DFT results

PBEsol on HSE06 geometries predicts that zirconium at the hafnium position adjacent to an oxygen vacancy in ferroelectric orthorhombic HfO<sub>2</sub> (charge +1, spin 1/2, on the O site with 3 Hf at a mean 2.10 Å, about C1 symmetry, nucleus: Hf with 6 O at 2.03 to 2.18 Å, 3.88 Å from the atom with the most spin) (remark: the electron may be partly the host's own; the isotropic part lacks core polarization) has an isotropic component of the ¹⁷⁷Hf hyperfine tensor of 105 MHz and a ¹⁷⁷Hf anisotropic hyperfine parameter b (A∥ = a + 2b) of 7.95 MHz.